Calculated properties

According to r2SCAN meta-GGA, W3N (P6322) has a volume of 13.2 Å³ per atom.
At the DFT (PBEsol) level, Mg3Zn5S5Te3 (P3m1) shows an elastic constant C13 of 36.85 GPa, an elastic constant C33 of 103.0 GPa, an elastic constant C44 of 15.17 GPa, a Poisson's ratio (Hill average) of 0.337, a longitudinal speed of sound in a polycrystal of 4.506 km/s and a transverse speed of sound in a polycrystal of 2.232 km/s.